DFT results

1. Al₃PdCa₃Ge₂ (101̄0) surface (space group P6̄2m), 12.0 Å thick: r2SCAN+SOC density of states within about 0.2 eV of the Fermi level 0.513 states/eV per atom
2. Mo₃Ta₄ (0 0 1) surface (space group C2/m), 14.1 Å thick: PBEsol density of states within about 0.2 eV of the Fermi level 0.937 states/eV per atom
3. Al₂NiRh, (110)-oriented film, thickness of about 12 Å, with substitution of the outermost Al by Ga: SOGGA density of states within about 0.2 eV of the Fermi level 0.526 states/eV per atom
4. PdZr₂Ge₂ (1 0 0) surface (space group P4/mbm), 13.2 Å thick: LDA density of states within about 0.2 eV of the Fermi level 0.663 states/eV per atom
5. Nb₅HfC₄ (1 0 0) surface (space group C2/m), 13.2 Å thick: HSE06 density of states within about 0.2 eV of the Fermi level 0.395 states/eV per atom
6. MnGeSe4 (space group P2/m), sheet, 1 layer: HSE06 density of states within about 0.2 eV of the Fermi level 0.086 states/eV per atom, spin polarisation near the Fermi level 36.24 %, largest spin moment on one atom 3.572 μB
7. Hf6AgSb2, (10-10) film, about 13 Å thick (on the ordered crystal's own axes): HSEsol density of states within about 0.2 eV of the Fermi level 0.613 states/eV per atom
8. Ag₅La₄Sr (1 1 0) surface (space group P4/mmm), 10.7 Å thick: AM05 density of states within about 0.2 eV of the Fermi level 1.131 states/eV per atom
9. Sr2IrGe (space group Amm2): HSE06 density of states within about 0.2 eV of the Fermi level 0.397 states/eV per atom, mean Fermi velocity 5.757 10⁵ m/s
10. NiCo₅ (101̄0) surface (space group P6̄2m), 11.1 Å thick: r²SCAN density of states within about 0.2 eV of the Fermi level 0.789 states/eV per atom, spin polarisation near the Fermi level -62.92 %, largest spin moment on one atom 2.120 μB
11. CrNb₂Ta₂N₅ (space group I4mm): BEEF-vdW (remark: not the ground state) density of states within about 0.2 eV of the Fermi level 0.426 states/eV per atom, spin polarisation near the Fermi level 6.95 %, largest spin moment on one atom 2.754 μB
12. AgCu2Sn4, (10-11) film, about 7 Å thick (on the ordered crystal's own axes): r²SCAN density of states within about 0.2 eV of the Fermi level 0.373 states/eV per atom
13. Sn₂ZnY (1 0 0) surface (space group P4/nmm), 6.5 Å thick: optB88-vdW density of states within about 0.2 eV of the Fermi level 0.720 states/eV per atom
14. Cu₂Ni₅Ti (space group I4/mmm): LDA density of states within about 0.2 eV of the Fermi level 0.684 states/eV per atom
15. BaSr4Zn (space group P4/mmm), (110) surface, 8.5 Å film: r2SCAN+SOC (remark: doubtful) density of states within about 0.2 eV of the Fermi level 1.237 states/eV per atom
16. Al₄CuIr₅ (space group P4/mmm): PBEsol density of states within about 0.2 eV of the Fermi level 0.281 states/eV per atom, shear modulus (Hill average) 129.3 GPa, Young's modulus (Hill average) 330.7 GPa, elastic constant C11 402.1 GPa, elastic constant C12 171.1 GPa, elastic constant C13 177.8 GPa
17. TiZr₃Te₈ (space group R3̄m), nanosheet, 3L: r2SCAN+D3(BJ) (remark: doubtful) density of states within about 0.2 eV of the Fermi level 0.209 states/eV per atom
18. Ni₂CoFe₂Mn (space group P4mm): HSEsol density of states within about 0.2 eV of the Fermi level 0.408 states/eV per atom, spin polarisation near the Fermi level -52.47 %, largest spin moment on one atom 3.647 μB
19. CoRuY₂, (110)-oriented film, thickness of about 7 Å, with substitution of the outermost Co by Cu: r²SCAN density of states within about 0.2 eV of the Fermi level 0.782 states/eV per atom
20. AlZnCuPd (1 1 0) surface (space group P4mm), 8.6 Å thick: TASK density of states within about 0.2 eV of the Fermi level 0.296 states/eV per atom
21. Pd₂PtLa₂ (space group Immm): r2SCAN+rVV10 density of states within about 0.2 eV of the Fermi level 0.527 states/eV per atom
22. RhTa₂Zr₂ (space group I4/mmm): PBEsol density of states within about 0.2 eV of the Fermi level 0.971 states/eV per atom, shear modulus (Hill average) 56.19 GPa, Young's modulus (Hill average) 151.6 GPa, elastic constant C11 229.5 GPa, elastic constant C12 134.8 GPa, elastic constant C13 134.2 GPa
23. SrMg4Ga2 (space group Cmmm): HSE06 density of states within about 0.2 eV of the Fermi level 0.358 states/eV per atom
24. GaPd₆Ca₂ (0 0 1) surface (space group C2/m), 11.7 Å thick: PBEsol density of states within about 0.2 eV of the Fermi level 0.375 states/eV per atom
25. Cr₂MoW₃ (1 1 0) surface (space group P4/mmm), 4.3 Å thick: HSE06 density of states within about 0.2 eV of the Fermi level 0.827 states/eV per atom
26. Cu₅AgPt₄ (1 0 1) surface (space group P4/mmm), 8.1 Å thick: r²SCAN density of states within about 0.2 eV of the Fermi level 0.705 states/eV per atom
27. RhLaSi₂ (0 0 1) surface (space group Cmcm), 8.4 Å thick: r²SCAN density of states within about 0.2 eV of the Fermi level 0.529 states/eV per atom
28. Cr2TeO6, (001) film, about 9 Å thick, with Se for the outermost O: PBEsol density of states within about 0.2 eV of the Fermi level 0.446 states/eV per atom, spin polarisation near the Fermi level 16.19 %, largest spin moment on one atom 2.338 μB
29. IrV₂Te₆ (1 1 0) surface (space group C2/m), 7.7 Å thick: PBEsol density of states within about 0.2 eV of the Fermi level 0.749 states/eV per atom, largest spin moment on one atom 0.000 μB
30. AlAu₆Pd₂ (1 0 0) surface (space group C2/m), 14.1 Å thick: r2SCAN+SOC density of states within about 0.2 eV of the Fermi level 0.336 states/eV per atom
31. YScFe2CGe2 (space group Cm): HSE06 density of states within about 0.2 eV of the Fermi level 0.373 states/eV per atom
32. ZnAg₄ (0 0 1) surface (space group C2/m), 9.0 Å thick: r2SCAN+SOC (remark: doubtful) density of states within about 0.2 eV of the Fermi level 0.290 states/eV per atom